DFT results

crystal & space group & method & result \\
\hline
K4PbO4 & P-1 & DFT-r2SCAN & nearest-neighbour bond length d(Pb–O) 2.07 Å; nearest-neighbour bond length d(K–O) 2.61 Å \\
LaNi4Au8 & I4/mmm & DFT-r2SCAN & nearest-neighbour bond length d(Ni–Au) 2.63 Å; nearest-neighbour bond length d(La–Au) 3.05 Å \\
Sc5Mg4Zn & P4/mmm & DFT-r2SCAN & nearest-neighbour bond length d(Sc–Zn) 2.93 Å; nearest-neighbour bond length d(Sc–Mg) 3.10 Å \\
Rb2Ni3F8 & C2/m, monoclinic & r2SCAN+U & nearest-neighbour bond length d(Ni–F) 1.99 Å; nearest-neighbour bond length d(Rb–F) 2.66 Å \\